First-principles data

Crystal  Symmetry  Case  Theory  Remark  Energy relative to the P3m1 order with 40% unlike pairs [meV/atom]
Ta2TiSiC4  P3m1  P3m1 order with 10% unlike pairs  hybrid DFT (HSE06)  doubtful: it includes the strain energy of another functional's geometry  0.241
NbMoSi2C4  P3m1  P3m1 order with 10% unlike pairs  DFT (r2SCAN)  -  -108.3
In4NP2Sb  P3m1  P3m1 order with 30% unlike pairs  hybrid DFT (HSE06)  doubtful: it includes the strain energy of another functional's geometry  0.782
Hf2MoSiC4  P3m1  P3m1 order with 30% unlike pairs  SOGGA11  doubtful: it includes the strain energy of another functional's geometry  7.160